1. hexagonal RhSnTm in P-62m: r2SCAN tin 5p occupation number per atom 2.8, centre of gravity of the occupied Sn 5p states with respect to the Fermi energy -2.91 eV
2. orthorhombic Mg3Rh in Pmmn: r2SCAN rhodium 4d occupation number per atom 9.0, centre of gravity of the occupied Rh 4d states with respect to the Fermi energy -2.07 eV
3. tetragonal Hf3Ni12Zn in P4/mmm: r2SCAN hafnium 5d occupation number per atom 3.3, centre of gravity of the occupied Hf 5d states with respect to the Fermi energy -3.24 eV, nickel 3d occupation number per atom 8.9, centre of gravity of the occupied Ni 3d states with respect to the Fermi energy -1.99 eV, zinc 3d occupation number per atom 10, centre of gravity of the occupied Zn 3d states with respect to the Fermi energy -7.17 eV
4. monoclinic IrLa8Rh3 in Cm: r2SCAN lanthanum 5d occupation number per atom 2.1, centre of gravity of the occupied La 5d states with respect to the Fermi energy -1.78 eV, lanthanum 4f occupation number per atom 0.2, centre of gravity of the occupied La 4f states with respect to the Fermi energy -2.08 eV, rhodium 4d occupation number per atom 8.3, centre of gravity of the occupied Rh 4d states with respect to the Fermi energy -2.75 eV
5. rhombohedral F6NiSn in R-3: r2SCAN+U fluorine 2p occupation number per atom 5.6, occupied F 2p band center relative to the valence band maximum -2.72 eV
6. orthorhombic Gd2HfO5 in Pnma: r2SCAN oxygen 2p occupation number per atom 4.9, occupied O 2p band center relative to the valence band maximum -1.80 eV
7. U2N2S in P-3m1: r2SCAN sulfur 3p occupation number per atom 4.4, centre of gravity of the occupied S 3p states with respect to the Fermi energy -3.95 eV
8. Ba3MgTe2O9 in P-3m1: r2SCAN barium 5p occupation number per atom 5.9, centre of gravity of the occupied Ba 5p states with respect to the Fermi energy -13.10 eV, tellurium 5s occupation number per atom 1.1, centre of gravity of the occupied Te 5s states with respect to the Fermi energy -10.01 eV, tellurium 5p occupation number per atom 1.5, centre of gravity of the occupied Te 5p states with respect to the Fermi energy -7.30 eV
9. tetragonal Ag2AuSb in I4/mmm: r2SCAN silver 4d occupation number per atom 9.9, centre of gravity of the occupied Ag 4d states with respect to the Fermi energy -4.93 eV, gold 5d occupation number per atom 9.7, centre of gravity of the occupied Au 5d states with respect to the Fermi energy -4.67 eV, antimony 5s occupation number per atom 1.8, centre of gravity of the occupied Sb 5s states with respect to the Fermi energy -9.51 eV
10. monoclinic CsGeI8Mn2 in C2/m: r2SCAN+U+rVV10 cesium 5p occupation number per atom 6.0, centre of gravity of the occupied Cs 5p states with respect to the Fermi energy -7.65 eV, manganese 3d occupation number per atom 5.2, centre of gravity of the occupied Mn 3d states with respect to the Fermi energy -3.97 eV, germanium 4s occupation number per atom 1.8, centre of gravity of the occupied Ge 4s states with respect to the Fermi energy -7.40 eV
11. orthorhombic CuC5O2N2H3Br in Pmc2_1: r2SCAN+rVV10 copper 3d occupation number per atom 9.3, centre of gravity of the occupied Cu 3d states with respect to the Fermi energy -2.69 eV, carbon 2p occupation number per atom 2.2, centre of gravity of the occupied C 2p states with respect to the Fermi energy -6.54 eV, oxygen 2p occupation number per atom 4.7, centre of gravity of the occupied O 2p states with respect to the Fermi energy -4.49 eV
12. Rb2Tl3InBr6 in C2/m: r2SCAN+rVV10 rubidium 4p occupation number per atom 6.0, occupied Rb 4p band center relative to the valence band maximum -10.32 eV, thallium 6s occupation number per atom 2.0, occupied Tl 6s band center relative to the valence band maximum -4.14 eV, thallium 6p occupation number per atom 0.8, indium 5s occupation number per atom 1.9
13. tetragonal Al6AuGaLa2 in P4mm: r2SCAN gallium 4s occupation number per atom 1.0, centre of gravity of the occupied Ga 4s states with respect to the Fermi energy -7.43 eV, gallium 4p occupation number per atom 2.3, centre of gravity of the occupied Ga 4p states with respect to the Fermi energy -3.38 eV, aluminum 3p occupation number per atom 2.1, centre of gravity of the occupied Al 3p states with respect to the Fermi energy -3.48 eV
14. tetragonal AgLa2Sn in P4/mmm: r2SCAN tin 5s occupation number per atom 1.4, centre of gravity of the occupied Sn 5s states with respect to the Fermi energy -7.09 eV, tin 5p occupation number per atom 2.9, centre of gravity of the occupied Sn 5p states with respect to the Fermi energy -1.66 eV
15. Ag4Zn in I4/mmm: r2SCAN silver 4d occupation number per atom 9.9, centre of gravity of the occupied Ag 4d states with respect to the Fermi energy -4.94 eV, zinc 3d occupation number per atom 10, centre of gravity of the occupied Zn 3d states with respect to the Fermi energy -7.82 eV
16. Ag6SbF12 in R-3: r2SCAN silver 4d occupation number per atom 9.8, centre of gravity of the occupied Ag 4d states with respect to the Fermi energy -1.47 eV, antimony 5s occupation number per atom 0.6, centre of gravity of the occupied Sb 5s states with respect to the Fermi energy -10.80 eV, antimony 5p occupation number per atom 0.8, centre of gravity of the occupied Sb 5p states with respect to the Fermi energy -7.66 eV